formula, case, functional, remark, C_Q(¹⁷O) [MHz]
a-InGaZnO4 at a low density of 4.75 g/cm³, "O atom (bonded to 1 In and 2 Zn at 1.88 to 1.99 Å), no defects, quench #4", LAK on r²SCAN geometries, such values missed their lab check; a learned potential made the glass, 4.95